Computed values

La₃CePt₁₆In₄ (P4̄3m); r2SCAN+rVV10; density of states N(E) averaged over approximately EF ± 0.4 eV: 0.697 states/eV per atom; mixing energy relative to CePt₄In and LaPt₄In in the F4̄3m structure: 1.875 meV per atom
MgPd₄In₃ (I4/mmm), Pd_Mg⁰, periodic cell with 32 atoms; MS-B86bl; density of states N(E) averaged over approximately EF ± 0.4 eV: 0.364 states/eV per atom
Au₄AgZn₂Al (R3̄m), v_Au⁰ (8-fold site), periodic cell with 32 atoms; DFT-PBEsol; density of states N(E) averaged over approximately EF ± 0.4 eV: 0.281 states/eV per atom
Ba₅Zn₆ (P6̄m2); HSEsol+SOC; density of states N(E) averaged over approximately EF ± 0.4 eV: 0.705 states/eV per atom
Zr₄AuN₃ (P6₃/mmc), v_N⁰ (site 2 of 2), periodic cell with 48 atoms; DFT-r2SCAN; density of states N(E) averaged over approximately EF ± 0.4 eV: 0.428 states/eV per atom
Ir₂Ni (Pnma), v_Ni⁰, periodic cell with 24 atoms; rev-vdW-DF2; density of states N(E) averaged over approximately EF ± 0.4 eV: 1.342 states/eV per atom
YFeC (P4₂/mmc), La_Y, 1 out of 8; DFT-PBEsol; density of states N(E) averaged over approximately EF ± 0.4 eV: 0.772 states/eV per atom; degree of spin polarisation around EF: -34.25 %; net spin magnetic moment per cell: 8.874 Bohr magnetons; largest local magnetic moment (spin contribution): 1.192 Bohr magnetons
SnGeSe3 (P-31m), Sb substituting for Sn, 1 in 6; rev-vdW-DF2; density of states N(E) averaged over approximately EF ± 0.4 eV: 0.319 states/eV per atom
NiAlGe (F-43m), Zn substituting for Ni, 1 in 8; DFT-r2SCAN; density of states N(E) averaged over approximately EF ± 0.4 eV: 0.273 states/eV per atom
CaCoGa₄ (Pmma), v_Co⁰, periodic cell with 24 atoms; DFT-r2SCAN; density of states N(E) averaged over approximately EF ± 0.4 eV: 0.297 states/eV per atom
Mn7VB8 (P-1), middle pair; DFT-r2SCAN; density of states N(E) averaged over approximately EF ± 0.4 eV: 0.412 states/eV per atom; degree of spin polarisation around EF: 17.65 %; net spin magnetic moment per cell: 29.8 Bohr magnetons; largest local magnetic moment (spin contribution): 2.331 Bohr magnetons; pair binding energy (negative = bound): 0.011 eV
Co2Ni2Si3Ge5 (Cm), neutral Si vacancy (site 3 of 3), 36-atom cell; DFT-HSE06; density of states N(E) averaged over approximately EF ± 0.4 eV: 0.238 states/eV per atom
Ba₈Rh₃Ag (R3̄m), v_Rh⁰, periodic cell with 24 atoms; DFT-r2SCAN; density of states N(E) averaged over approximately EF ± 0.4 eV: 0.673 states/eV per atom
SnSi₅CGe₅ (Pmm2), v_Si⁰ (site 2 of 5), periodic cell with 48 atoms; DFT-r2SCAN; density of states N(E) averaged over approximately EF ± 0.4 eV: 0.180 states/eV per atom
Zr₃PdZn₂ (P4/mmm), Zr_Zn⁰, periodic cell with 24 atoms; r2SCAN+rVV10; density of states N(E) averaged over approximately EF ± 0.4 eV: 0.786 states/eV per atom
Au₈Ge (I4/mmm), Ge_Au⁰ (next to 10 Au and 2 Ge), periodic cell with 27 atoms; BEEF-vdW; density of states N(E) averaged over approximately EF ± 0.4 eV: 0.328 states/eV per atom
VMo₅Ge₂ (P4̄m2); optB88-vdW; density of states N(E) averaged over approximately EF ± 0.4 eV: 0.524 states/eV per atom
Ba₂FeTaO₆ (P4/mmm); DFT-PBEsol (remark: not the ground state); density of states N(E) averaged over approximately EF ± 0.4 eV: 0.214 states/eV per atom; degree of spin polarisation around EF: -43.19 %; largest local magnetic moment (spin contribution): 3.251 Bohr magnetons
Sc₆SiSe₃S₂ (C2/m); HSEsol; density of states N(E) averaged over approximately EF ± 0.4 eV: 0.359 states/eV per atom
MgIr₄Zn₂Ga (P4/mmm), Ga_Zn⁰ (site 2 of 2), periodic cell with 32 atoms; DFT-PBEsol; density of states N(E) averaged over approximately EF ± 0.4 eV: 0.515 states/eV per atom
Ti2FeAl3 (P63/mmc), Mn substituting for Fe, 25% Mn; DFT-r2SCAN (remark: doubtful: the cells may be in different spin or electronic states, so their differences needn't come from the stated change); density of states N(E) averaged over approximately EF ± 0.4 eV: 0.770 states/eV per atom; degree of spin polarisation around EF: 2.78 %; net spin magnetic moment per cell: 9.195 Bohr magnetons
V₃AsN (Cmcm), O_N, 1 out of 6; DFT (LDA); density of states N(E) averaged over approximately EF ± 0.4 eV: 0.938 states/eV per atom
Cu₂GeSe₃ (Cm), P_Ge, 1 out of 5; DFT-PBEsol; density of states N(E) averaged over approximately EF ± 0.4 eV: 0.253 states/eV per atom
Ru3PtGa4 (R-3m), Si substituting for Ga (14-fold site), 1 in 16; DFT-PBEsol; density of states N(E) averaged over approximately EF ± 0.4 eV: 0.361 states/eV per atom